First-principles data

c-Si, Mo_{i}, charge +1, spin 1/2, about C3v symmetry, nucleus: Si with 4 Si at 2.34 to 2.35 Å, 4.83 Å from the atom with the most spin | HSE06 (remark: sensitive to the k-mesh) | integrated spin magnetization in the atom's Voronoi volume 0.053 electrons | s-projected spin magnetization within the atom's PAW sphere 0.005 electrons | p contribution to the site's PAW-sphere spin magnetisation 0.025 electrons | d-projected spin magnetization within the atom's PAW sphere 0.001 electrons
hydroxylated monoclinic HfO2(-111) with 2.3 terminal and 2.3 bridging OH/nm², reaction O-H* + SiMe3Cl → O-SiMe3* + HCl (first ligand exchange), 1.31 nm² surface cell | HSE06-D3(BJ)//r2SCAN+rVV10 (remark: not checked against measurements) | adsorption energy before reaction (negative if bound) -0.95 eV | E_rxn (separated products vs. separated reactants) -0.50 eV | reaction energy ΔE, separated reactants → adsorbed products (before desorption) -1.10 eV | ΔE_des of the gaseous product 0.60 eV
the reaction COH* → OH* + C* on Al-terminated Al3Ti(110) | rev-vdW-DF2 | C-O bond length in the transition state (breaking bond) 1.87 Å | magnitude of the imaginary frequency at the transition state in the rigid-slab approximation 348 cm⁻¹ | net Bader charge of the adsorbate at the transition state -2.49 e | ZPE difference between transition state and initial state -0.03 eV
bare Mo(110), surface Mo atom (bonded to H and 10 Mo, and to C of the adsorbate; level with the adsorbate-free surface's top heavy atom) beside the adsorbed product of the step OMe* → H2C=O* + H* (earlier: OMe is adsorbed alone), coverage 0.89 per nm² | RPBE ΔSCF on r2SCAN+rVV10 geometries (remark: the product may have lower forms) | EB(Mo 3d5/2) (EF = 0, calibrated to one experimental line) 227.73 eV | Mo 3d5/2 CLS relative to the substrate component -0.17 eV
rutile TiO2 in P42/mnm, Fe on Ti's site, charge 0, spin 2, about D2h symmetry, nucleus: O with 2 Ti at 1.88 to 1.89 Å and 1 Fe at 2.05 Å, 2.05 Å from the atom with the most spin, mean of 2 alike | HSE06 | ¹⁷O A-tensor eigenvalue of smallest magnitude -14.3 MHz | ¹⁷O HFC principal value Aii (second largest in magnitude) -15.3 MHz | principal component of A(¹⁷O) with the largest absolute value -23.0 MHz | core spin-polarisation contribution to A_iso(¹⁷O) 2.29 MHz
carbon at the coincidence-lattice interface between Ru(0001) and the N-terminated (0001) face of WC-type TaN, most stable interstitial site, 1.01 nm² per solute atom, 16:13 coincidence of surface unit cells, 13.9° in-plane rotation, strain in TaN of 2.2% and 2.2% | r²SCAN (remark: not checked against measurements; an idealized interface, with no sites tried inside the TaN) | segregation energy from interstitial solution in bulk ruthenium (negative when the solute is bound) -0.62 eV
shorted MIM capacitor with a wurtzite GaN(0001) dielectric and W(110) electrodes, 8 cation planes thick, bcc W strained to fit the film, single domain | RPBE on r2SCAN+rVV10 geometries (remark: the same calculation in HSE06 missed its lab check; an interface reacted; a band edge is near the Fermi level in r2SCAN+rVV10, so carriers may spill into the film; in GaN, electron barriers came out too high and hole barriers too low) | Φn (P pointing away from the interface) 0.12 eV | n-type SBH (polarization into the interface) 1.13 eV | hole injection barrier at the electrode from which the polarization points away 1.88 eV | hole Schottky barrier height with polarization pointing toward the interface 0.87 eV
N2H4 adsorbed on an α-cristobalite SiO2(101) slab carrying 4.9 Si-CH3 per nm², associative (non-dissociative) adsorption at 0.61 nm⁻² | HSE06-D3//r2SCAN+rVV10 (remark: not checked against measurements) | energy of adsorption, negative when adsorption is favorable -0.36 eV
the gas-phase reaction CoCl2(tmeda) + SiH4 → CoHCl(tmeda) + SiH3Cl, tmeda: tetramethylethylenediamine | transition-state theory on ωB97M(2)//PBE0-D3(BJ) (remark: not checked against measurements; oxidative addition wasn't searched) | log10(k′/s⁻¹), with k′ the pseudo-first-order rate constant at 100 Pa co-reactant and 200 °C -10.8 | log10(k′/s⁻¹), with k′ the pseudo-first-order rate constant at 100 Pa co-reactant and 300 °C -8.5 | log10(k′/s⁻¹), with k′ the pseudo-first-order rate constant at 100 Pa co-reactant and 400 °C -6.9
HfZrO4 in Pc, Al on Hf's site next to a vacancy of O, an ordered alloy, in its lowest form at each charge | r²SCAN (remark: the supercell may bias an open shell's anisotropy; not checked against measurements) | P_min (q = 0), lowest principal value of the elastic dipole tensor Pij (P > 0 for expansion) -16.1 eV | median of the three elastic dipole tensor eigenvalues for the defect with charge 0 (positive when the crystal tends to expand) -10.6 eV | largest eigenvalue of the defect force-dipole tensor at charge 0 (positive when the defect expands the lattice) -1.7 eV
gaseous GaBr2I, name: dibromoiodogallium | ωB97M-V//ωB97X-D3(BJ) | vertical IP 10.05 eV
RuO on Si-precovered Ru(0001) (15.7 Si/nm²), surface cell area 1.02 nm² | rev-vdW-DF2 (remark: the layer is metastable) | q_ads (Bader) -2.07 e | Δφ on adsorption -0.18 eV | highest-frequency harmonic mode of the adsorbate 716 cm⁻¹
a-In2O3, O atom (bonded to 4 In; 3.19 Å from the defect) at interstitial H (charge -1; as H on metal; nearest metals In at 1.9 Å, In at 2.0 Å, In at 2.8 Å, In at 2.8 Å and In at 3.1 Å) | HSE06 on r2SCAN geometries (remark: such values missed their lab check; a learned potential made the glass; usually not the lowest form at this charge; includes a lasting rearrangement of the glass; the sign means little, as η is near 1) | oxygen-17 quadrupolar coupling C_Q 2.56 MHz
non-crystalline In-Ga oxide of metal composition In:Ga = 1:1, O atom (of a hydroxyl; neighbours Ga at 1.86 Å (which has 4 O), In at 2.14 Å (5 O); H at 1.038 Å; 1.04 Å from the defect) at interstitial H (charge +1; as a hydroxyl; nearest metals Ga at 2.4 Å, In at 2.7 Å, Ga at 2.8 Å, In at 2.9 Å and In at 3.1 Å) | LAK ΔSCF on r2SCAN geometries (remark: a learned potential made the glass; includes a lasting rearrangement of the glass; without the cell's charged background, about 0.2 eV higher per unit of positive charge) | XPS chemical shift ΔEb of the O 1s level relative to its mean in the defect-free film 1.17 eV
TiN(100) surface without adsorbates, reaction Ru(dmbd)(CO)3 → Ru(dmbd)(CO)2* + CO* (dissociative adsorption; dmbd = 2,3-dimethylbutadiene), 1.16 nm² surface cell | r2SCAN+rVV10 (remark: this method missed its lab check on barriers) | activation energy from the adsorbed state 0.79 eV | energy of the transition state above the separated reactants -1.00 eV | maximum uphill energy along the reaction pathway, from any state to any later one 0.79 eV
cubic AlNi in #221, nickel vacancy migration, host-atom diffusion | r²SCAN | relaxation volume in the lowest-energy state -2.9 Å^3 | relaxation volume at the saddle point 3.3 Å^3
bcc Mo(110)/melt-quenched TiN/bcc Mo(110) junction with a TiN thickness of about 5 Å, energetically most favorable of 3 small supercell samples, bottom-to-top layer order, in-plane alignment with close-packed rows parallel | LAK + Landauer transport (remark: the same calculation in r2SCAN missed its lab check on sharp joins of pure metals; a learned potential made the glass; the film has reacted with the leads) | area-normalized resistance 2.39 fΩ m² | average electron reflection coefficient 72.8 % | Landauer conductance per unit area 0.3041 ×10¹⁵ S/m²
nitrogen vacancy near the Si3N4/Si(001) interface, 2.3 Å from interface 2 on the amorphous Si3N4 side, bonded to 3 Si atoms, EF at the valence-band top of Si, relative to molecular N2 | HSE06 (remark: one site in one model; probably a metastable form; not checked against measurements) | formation energy (q = 0) 3.93 eV
amorphous In-Ga-Zn-O (In:Ga:Zn = 2:1:1), Ga atom (bonded to 4 O at 1.83 to 1.89 Å), no defects, quench #5 | HSE06 on r2SCAN geometries (remark: such values missed their lab check; a learned potential made the glass) | NQCC C_Q for Ga-71 -17.6 MHz
cubic BAs in F-43m, H on As's site, charge -1, 1 unpaired electron, H relaxed off the site, no free-carrier scattering, 1e20 defects/cm³ | HSE06 (partly with r2SCAN force constants) + T-matrix and Boltzmann transport (remark: the same calculation in r2SCAN missed its lab check on dopants that give free carriers; leaves out scattering by the defect's spin or reorientation) | average phonon-defect scattering rate at 1.5 THz 1.2 ns⁻¹ | average phonon-defect scattering rate at 2 THz 4.0 ns⁻¹ | average phonon-defect scattering rate at 3 THz 26 ns⁻¹ | average phonon-defect scattering rate at 4 THz 95 ns⁻¹ | average phonon-defect scattering rate at 6 THz 89 ns⁻¹ | average phonon-defect scattering rate at 8 THz 91 ns⁻¹
reaction 12 Al3Ti(s) + Al(CH3CH(CH2)CH3)3(g) → 12 TiC(s) + 37 Al(s) + 27/2 H2(g) | optB88-vdW//rev-vdW-DF2 (remark: this method missed its lab check, putting depositions too far uphill) | electronic energy change of the reaction, ΔE 0.88 eV | free energy change of the reaction at 200 °C, 1 bar of each gas -9.83 eV | free energy change of the reaction at 300 °C, 1 bar of each gas -11.41 eV | free energy change of the reaction at 400 °C, 1 bar of each gas -13.01 eV
SiF2O(SiH2O)2 ring + OH⁻ reaction (aqueous, Si-O cleavage at SiF2-O, strained SiO2 cluster model), plus 3 explicit H2O, etchant conc. 1 M, proceeding associatively | r2SCAN-D4/SMD//B3LYP-D4 (remark: this method missed its lab check; the change with temperature is unreliable) | common logarithm of the transition-state theory (TST) rate per bond per second in 1 molar etchant at 80 °C 7.8
a-InGaZnO4, O atom (bonded to 2 In, 1 Ga and 1 Zn; 3.13 Å from the defect) at an O vacancy (charge 0; the missing O was bonded to 3 In and 1 Ga; nearest metals In at 1.7 Å, In at 2.2 Å, Ga at 2.2 Å, In at 2.3 Å and Ga at 3.5 Å) | HSE06 on r2SCAN geometries (remark: such values missed their lab check; a learned potential made the glass; it may ionize in a larger cell) | oxygen-17 quadrupolar coupling C_Q 1.14 MHz
amorphous Ta75Si25 with one Ta atom replaced by Mo, mean across local environments, one per site | r²SCAN (remark: not checked against measurements; a learned potential made the glass; sites were chosen for an easy hop of the host's atom) | solute–vacancy binding energy for an adjacent Ta vacancy (positive = attraction) -0.07 eV | migration barrier into a neighboring Ta vacancy 0.83 eV | vacancy-mechanism activation energy referenced to Ta self-diffusion, ΔEm − Eb with Eb positive for attraction 0.42 eV